Simulation summary

B3LYP run on CsLaCdTe3 (space group Cmcm), under uniaxial strain of -0.75% in the [100] direction finished: theoretical band gap = 2.85 eV
LDA run on CdSiN2 (space group P-6m2) finished: formation energy = 0.58 eV/atom
PBEsol run on LuScSi (space group I4/mmm) finished: volume = 21.0 Å³/atom
HSE06 run on CeNI, sheet finished: theoretical smallest direct gap = 2.380 eV
r2SCAN+D3(BJ) run on SiS2 (space group C2/m) finished: lattice constant a = 16.03 Å, lattice constant b = 3.285 Å, lattice constant c = 5.839 Å, density = 3.001 g/cm³, mean distance to the nearest neighbour = 2.242 Å, β of the conventional cell = 95.44 °; vs observed: SiS2 (orthorhombic, Ibam): density 2.04 g/cm³
r2SCAN run on LaCu2As2 (space group P-3m1) finished: volume = 20.2 Å³/atom
SCAN run on WPt2Se4STe (space group Cm) finished: density of states within about 0.2 eV of the Fermi level = 0.344 states/eV per atom
PBEsol run on Cs2Rb2TeSe (space group C2/c), ordered variant in Imma (remark: doubtful: it relaxed to a cell whose proportions differ from the given one's by over 8%) finished: volume = 48.7 Å³/atom
rSCAN run on LaGaO3 (space group Pm-3m) finished: mean electron effective mass = 0.62 m_e
LDA run on Y2BiO2 (space group I4/mmm), under uniaxial strain of +1.2% in the [100] direction finished: volume = 19.1 Å³/atom
MS1 run on CaCu4In (space group F-43m), external pressure of 6 GPa finished: volume = 14.6 Å³/atom
HSE06 run on Hf4Si2CO (space group P-3m1) finished: bulk modulus = 174 GPa
r2SCAN run on PtFePdNi (space group P2/m) finished: net magnetic moment = 1.16 μB/atom
r2SCAN run on LaCN2F (space group Cmcm) finished: elastic Debye temperature = 411.0 K
PET-OMat-S (machine-learned potential) run on Lu9Al3O2 (space group P-3m1) (remark: without LO-TO splitting) finished: highest zone-center phonon frequency = 362 cm-1
Stillinger-Weber (force field) run on hawleyite (CdS), sheared by +0.75% between the [110] and [001] axes finished: energy relative to the unstrained cell = 0.203 meV/atom, shear stress = 0.349 GPa
SevenNet-l3i5 (machine-learned potential) run on Au12In3Sn (space group P4/mmm) finished: volume = 19.2 Å³/atom
WC run on LuB2C2 (space group P4/mbm), sheared by +3% between the [110] and [001] axes finished: density of states within about 0.2 eV of the Fermi level = 0.160 states/eV per atom
PET-OMAD-S (machine-learned potential) run on Y2NiPdAs2 (space group Pmc21), under uniaxial strain of +1.6% in the [010] direction finished: volume = 18.8 Å³/atom
r2SCAN run on BaRh2Sn (space group P63/mmc) finished: density = 7.577 g/cm³, mean distance to the nearest neighbour = 2.791 Å, lattice constant a = 4.570 Å, shortest distance from Rh to another atom = 2.664 Å
SCAN run on fluorite-type PtAl2 (space group Fm-3m) finished: density of states within about 0.2 eV of the Fermi level = 0.372 states/eV per atom, mean Fermi velocity = 10.46 10⁵ m/s
PBEsol+SOC run on ScPd2Sb (space group Fm-3m) finished: density of states within about 0.2 eV of the Fermi level = 0.350 states/eV per atom, mean Fermi velocity = 4.628 10⁵ m/s
LDA run on GeSeTe, sheet finished: work function = 5.18 eV
r2SCAN run on Sr2SnO4 (space group P42/ncm), +1% uniaxial strain along [001], other dimensions held finished: median energy of the optical transitions = 9.309 eV, energy relative to the unstrained cell = 0.878 meV/atom, uniaxial stress, positive in tension = 2.181 GPa